{"compound": "Nb1 P2 Ta1(010) surface", "space_group": "Pc, No. 7", "system": "14.1 Å film", "method": "r²SCAN", "surface energy [J/m2]": 2.39}
{"compound": "Cd2 Mg1 S2 Te1(11-20) surface", "space_group": "P3m1, No. 156", "system": "4.2 Å film", "method": "PBEsol+D3", "remark": "doubtful: it includes the strain energy of another functional's geometry", "surface energy [J/m2]": 0.49}
{"compound": "RbO4I", "space_group": "I41/a", "system": "(001) surface, 12.9 Å film", "method": "r²SCAN", "surface energy [J/m2]": 0.18}
{"compound": "C3 Mg2(001) surface", "space_group": "Pnnm, No. 58", "system": "7.4 Å film", "method": "PBEsol", "surface energy [J/m2]": 1.09}